With r2SCAN, we obtain for the FeB-type CuLa(001) surface a WF of 2.74 eV.
Calculations on the Rh3Zr2Hf(010) surface [Cmcm, orthorhombic] with r2SCAN+rVV10 yield a WF of 4.04 eV.
Calculations on the USbAs(101) surface [P4/nmm, tetragonal] with r2SCAN+rVV10 yield a WF of 4.82 eV.
Calculations on the (11-20) surface of Nb2FeCo3 [P63/mmc] with r2SCAN yield a WF of 4.27 eV.
Calculations on the Cu3IrLa2(102) surface [Fmmm, orthorhombic] with r2SCAN yield a WF of 3.19 eV.
Calculations on the Pt5Ge2(100) surface [C2/c, monoclinic] with PBEsol yield a WF of 4.99 eV.
Calculations on the (10-1) surface of Co3Sn5Ge [C2/m] with r2SCAN yield a WF of 4.43 eV.
With r2SCAN+rVV10, we obtain for the Al4La(110) surface [I4/mmm, tetragonal] a WF of 3.84 eV.
With r2SCAN, we obtain for the (110) surface of Sc12MgCo5 [Immm] a WF of 3.24 eV.
With r2SCAN, we obtain for the Al10Rh3Co(0001) surface [P63/mmc, hexagonal] (no spin) a WF of 3.76 eV.
Calculations on the Be2Nb3B4(010) surface [Cmmm, orthorhombic] with r2SCAN yield a WF of 4.71 eV.
Calculations on the Cd4Ag4Ba3(114) surface [Immm, orthorhombic] with r2SCAN yield a WF of 2.84 eV.
With PBEsol, we obtain for the Fe2GeSi(110) surface [P4/mmm, tetragonal] (no spin) a WF of 4.86 eV.
Calculations on the Al2CoFe(112) surface [P4/mmm, tetragonal] with r2SCAN yield a WF of 4.28 eV.
Calculations on the ZnPd3(111) surface [I4/mmm, tetragonal] with r2SCAN yield a WF of 4.74 eV.
Calculations on the (30-31) surface of CaPd2Cu3 [P6/mmm] with r2SCAN yield a WF of 3.86 eV.